DFT results

SmNiBC [P4/nmm]; DFT (r2SCAN); r2SCAN resistivity of a square wire of width 8 nm at 300 K 46.7 uOhm cm
Hf3BeB5 [P-62m]; DFT (r2SCAN); r2SCAN resistivity of a square wire of width 8 nm at 300 K 23.1 uOhm cm
Ni3In2Ga [P-6m2]; DFT (r2SCAN); r2SCAN resistivity of a square wire of width 8 nm at 300 K 7.8 uOhm cm
CaMg2 [Fd-3m]; DFT (r2SCAN); r2SCAN resistivity of a square wire of width 8 nm at 300 K 27.6 uOhm cm; ρph(300 K) × density 16.1 μΩ cm g/cm³
MgAg4 [I4/m]; DFT (r2SCAN); r2SCAN resistivity of a square wire of width 8 nm at 300 K 12.9 uOhm cm
LiGa2 [P63/mmc]; DFT (r2SCAN); r2SCAN resistivity of a square wire of width 8 nm at 300 K 16.3 uOhm cm
RbPt2Cd3 [Cmcm]; DFT (r2SCAN); r2SCAN resistivity of a square wire of width 8 nm at 300 K 68.1 uOhm cm
LiIr2As [Fm-3m]; DFT (r2SCAN); r2SCAN resistivity of a square wire of width 8 nm at 300 K 67.1 uOhm cm
Na2Ta3S6 [P-62m]; DFT (r2SCAN); r2SCAN resistivity of a square wire of width 8 nm at 300 K 96.7 uOhm cm
CsCu4S3 [P4/mmm]; DFT (r2SCAN); r2SCAN resistivity of a square wire of width 8 nm at 300 K 90.6 uOhm cm
HfTiSi [P-62m]; DFT (r2SCAN); r2SCAN resistivity of a square wire of width 8 nm at 300 K 21.4 uOhm cm
Rh2Zn3 [I4/mmm]; DFT (r2SCAN); r2SCAN resistivity of a square wire of width 8 nm at 300 K 21.2 uOhm cm